1. WSTe in R3m, No. 160, 2D form, thickness of 2 layers: rVV10 (remark: doubtful) work function 3.13 eV
2. Pd2CoMn in Pmmm, No. 47, (110) face, d_slab = 8.9 Å: PBE work function 4.69 eV
3. Pd (palladium), (001)-oriented slab, approximately 10 Å thick, with Cu on the outermost Pd sites: PBE work function 4.14 eV
4. NiPtFe2 in Pmmm, No. 47, (110) face, d_slab = 6.3 Å: PBEsol work function 5.11 eV
5. B1 carborundum, (001) face, d_slab = 12.2 Å: LDA work function 4.80 eV; vs lab value: SiC (phase not stated): work function 3.5 eV (thermionic emission)
6. AgTi in P4/nmm, No. 129, (100) face, d_slab = 7.1 Å: optB86b-vdW work function 3.83 eV
7. PdAsSe, (110)-oriented slab, approximately 9 Å thick, with Te on the outermost Se sites: HSE06 (remark: doubtful: this k-mesh is coarse for a metal) work function 4.95 eV
8. VBC in P-6m2, No. 187, (11-20) face, d_slab = 6.9 Å: PBE work function 4.92 eV